Calculated properties

Fe3Nb2Zn in P63/mmc; r2SCAN; volume 13.8 Å³/atom
IRb3Se in Pnma; r2SCAN+rVV10; volume 44.1 Å³/atom
Y6AuZn5 in Cmmm; r2SCAN; volume 22.7 Å³/atom
In2MgSc3 in C2/m; r2SCAN; volume 22.4 Å³/atom
Fe10O27Sr10 in Pmm2; r2SCAN+U; volume 12.3 Å³/atom
Ba6NpO8 in Fm-3m; r2SCAN; volume 21.6 Å³/atom
La3Y2Bi3 in P63/mcm; r2SCAN+rVV10; volume 32.1 Å³/atom
O7PbTa2Tl2 in I4/mmm; r2SCAN; volume 15.3 Å³/atom
AgCuGa in C2/m; r2SCAN; volume 15.0 Å³/atom
CsBeTiTe3 in P21/m; r2SCAN+rVV10; volume 31.8 Å³/atom
HgO8SrTc2 in P-3m1; r2SCAN+rVV10; volume 21.6 Å³/atom
Na2Ni2NpS4 in C2/m; r2SCAN; volume 19.5 Å³/atom